Within r2SCAN meta-GGA, CrNiC [Pnma] is found to have a volume of 9.4 Å³ per atom.
Within r2SCAN meta-GGA, Ti$_2$GaSi [P4/mbm] is found to have a density of 5.21 g/cm³, an energy above competing phases of 14 meV/atom, a cohesive energy of 4.89 eV/atom and a states at Fermi level of 0.55 per eV per atom.